crystal; symmetry; functional; shear modulus μ [GPa]; Young's modulus E [GPa]; negative ratio of transverse to axial strain; volumetric mass density [g/cc]; bulk modulus [GPa]; universal anisotropy factor A_U; measured
Li3VO4; Pmn21; DFT (r2SCAN); 36.3; 92.7; 0.28; 2.69; 69.2; 0.05; -
MgO6V3; P1, #1; r²SCAN+U; 63.1; 157; 0.25; 4.05; 72.3; 2.5; -
Dy3CuGeS7; P63; DFT (r2SCAN); 33.6; 86.5; 0.29; 5.78; 64.5; 1.5; density 5.839 g/cm³ (hexagonal, calculated from X-ray cell)
V2SeS3; Pm; r²SCAN+rVV10; 24.7; 62.1; 0.26; 4.19; 34.1; 2.4; -